Simulation summary

Within SevenNet-0 (machine-learned potential), HfWN [P31m] ((11-20)-plane biaxial strain: +2.4%) is found to have a V/N of 14.1 Å³/atom.
Ba2ZrTiO6 [P4/mmm] ((001)-plane biaxial strain: +1.5%) was studied in PET-OMAD-S+D3(BJ) (machine-learned potential), where its V/N equals 13.7 Å³/atom.
Within SCAN, CuPt-ordered Ga2PAs [R3m] (+1% biaxial strain in the (0001) plane) is found to have a V/N of 22.0 Å³/atom.
Within PBEsol, Ga3V3P8 [P-6] is found to have a V/N of 19.6 Å³/atom.